* Mo2CrN3 (R32): MACE-MPA-0 (machine-learned potential) elastic Debye temperature 693.9 K
* Al3PAs2 (I-4m2): r2SCAN+rVV10 elastic Debye temperature 445.0 K